Task: estimate the DFT-LDA result for HfSnSe3S (P1) (remark: doubtful: it includes the strain energy of another functional's geometry).
Answer: excess enthalpy over a mechanical mixture of Pc HfSnS₄ and Pc HfSnSe₄ 7.701 meV atom⁻¹